DFT results

Task: estimate the r2SCAN+rVV10 result for Hf<sub>2</sub>PoBr<sub>6</sub> (space group #12) (remark: the crystal is unstable).
Answer: energy required to release solid Br 1.82 eV atom⁻¹

Task: estimate the r2SCAN+rVV10 result for Hf<sub>2</sub>Br<sub>6</sub>Cl (space group #12) (remark: the crystal is unstable).
Answer: energy required to release solid Br 1.75 eV atom⁻¹

Q: What does r2SCAN+rVV10 give for orthorhombic cesium tin bromide?
A: The energy required to release solid Br is 1.33 eV atom⁻¹ and the relative mass loss Δm/m<sub>0</sub> for the first Br removal step is 24.4 %.

Task: estimate the r2SCAN+rVV10 result for vacancy-ordered double perovskite Cs2SnBr6 (space group Fm-3m).
Answer: energy required to release solid Br 1.11 eV atom⁻¹ and relative mass loss Δm/m<sub>0</sub> for the first Br removal step 18.5 %